First-principles data

We ran r2SCAN meta-GGA on Mg segregant at the N-terminated Ru(0001)/TiN(111) coincidence interface (A = 1.01 nm² per solute, coincidence lattice of 16:13 surface meshes, azimuthal rotation 13.9°, TiN strained by 0.3% and 0.3%) (remark: this method missed its lab check; an idealized interface, with no sites tried inside the TiN) and found that its solute-induced change in the work of separation per solute atom in the Rice-Wang model, solute on the TiN side after fracture (negative = embrittling) is -1.18 eV and its segregation-induced change in W$_{sep}$ per unit area (solute staying on the TiN fracture surface) is -0.19 J/m².
When Cu substituting for Ti at the Σ3 (112)[1-10] symmetric tilt grain boundary in rock-salt TiN (area per solute atom of 0.88 nm²) is calculated with RPBE (remark: not checked against measurements), the Δ(2γ_int) per solute atom in the Rice-Wang model, solute at its most stable site on either fracture surface (negative = embrittling) is -1.03 eV.
When Ni at the Ir(111)/TiN(111) coincidence interface with N-terminated TiN (A = 1.02 nm² per solute, coincidence lattice of 16:13 surface meshes, azimuthal rotation 13.9°, TiN strained by 0.8% and 0.8%) is calculated with DFT (PBEsol) (remark: the same calculation in r2SCAN missed its lab check; an idealized interface, with no sites tried inside the TiN), the solute-induced change in the work of separation per solute atom in the Rice-Wang model, solute on the TiN side after fracture (negative = embrittling) is 0.78 eV.
When the Ti_Si substitutional defect at the (103) symmetric [010]-tilt grain boundary in C11b WSi$_{2}$ (area per solute atom of 1.00 nm²) is calculated with RPBE (remark: not checked against measurements), the Δ(2γ_int) per solute atom in the Rice-Wang model, solute at its most stable site on either fracture surface (negative = embrittling) is 0.01 eV.